Computed values

| Formula | Space group | Functional | Result |
|---|---|---|---|
| ordered Na₀.₅Li₀.₅LaS₂ | Imma | r²SCAN | electron mass (along b) 0.63 m_e; electron mass (along a) 0.64 m_e; electron mass (along c) 0.66 m_e |
| BInIrNi₂ | P4/mmm | r²SCAN | colour CIELAB (L*) 77; colour CIELAB (a*) -1; colour CIELAB (b*) 12; colour CIELAB (C*) 12 |
| BaCa₂Ge₂ | P2₁/m | r²SCAN | states at the Fermi level per eV per atom of its element (Ba 5d) 0.15; states at the Fermi level per eV per atom of its element (Ca 3d) 0.12; states at the Fermi level per eV per atom of its element (Ge 4s) 0.020; states at the Fermi level per eV per atom of its element (Ge 4p) 0.40 |
| YInTeO6 | P-31c | r²SCAN | gap slope with pressure 43.5 meV/GPa; calculated gap slope with log volume -6.14 eV; calculated least direct gap slope with log volume -6.31 eV; hydrostatic bulk modulus 141 GPa |
| ScIrPdAl | F-43m | r²SCAN | unscreened plasma energy of free electrons 5.89 eV; lowest plasmon 15.56 eV; plasmonic quality −ε1/ε2 at 633 nm 0.29; sunlight absorbed by an opaque piece 40 %; daylight through a 10 nm film 45 %; mean interband ε2 from 800 to 2500 nm 29 |
| AuLa₂Sn | Amm2 | r²SCAN | plasma frequency 2.45 eV; rms Fermi velocity 2.93 ×10⁵ m/s; resistivity times mean free path 26.6 ×10⁻¹⁶ Ω m²; lowest plasma frequency 1.85 eV; highest plasma frequency 2.89 eV; resistivity times mean free path along best axis 21.9 ×10⁻¹⁶ Ω m² |
| InVO4 | Cmcm | r2SCAN shifted to the HSE06 gap | refractive index at 589 nm (along a) 2.01; refractive index at 589 nm (along b) 2.04; refractive index at 589 nm (along c) 2.10 |
| Cl₁₀PTa | P-1 | r2SCAN+rVV10 | mean Bader basin volume (Ta) 10.7 Å³; mean Bader basin volume (P) 5.8 Å³; mean Bader basin volume (Cl) 29.3 Å³ |